First-principles data

formula, system, method, remark, result
an O vacancy with 2 N in place of 2 O beside it near the interface of amorphous SiO2 on β-Ga2O3(-201), 1.0 Å into the β-Ga2O3 from interface 1, DFT-r2SCAN, one site in one model; shallow levels aren't counted; probably a metastable form; a more oxidized form may be more stable, stable defect charge with Fermi energy at the valence band top of β-Ga₂O₃ 4 e
N on O's site near the interface of amorphous Al2O3 on β-Ga2O3(-201), 1.1 Å on the β-Ga₂O₃ side of interface 1, DFT-HSE06, one site in one model; shallow levels aren't counted, stable defect charge with Fermi energy at the valence band top of β-Ga₂O₃ 1 e; equilibrium charge state for E_F at E_C of β-Ga₂O₃ -1 e